| compound | case | theory | remark | s-orbital spin population in the atom's PAW sphere [electrons] | atomic p spin population (PAW sphere) [electrons] | local d spin magnetization in the PAW sphere [electrons] |
|---|---|---|---|---|---|---|
| InGaZnO4 quenched into the amorphous state at 3 K ps⁻¹ | Zn atom (neighbours O at 1.90, 1.93, 2.02 and 2.09 Å; nearest metal Zn at 2.88 Å; 2.78 Å from the defect) at interstitial H (charge 0; as H on metal; nearest metals Zn at 1.8 Å, Ga at 2.7 Å, Zn at 2.8 Å, Ga at 3.1 Å and Ga at 3.2 Å) | r2SCAN | a learned potential made the glass; this form is never the stable one in HSE06 | -0.001 | -0.001 | 0.003 |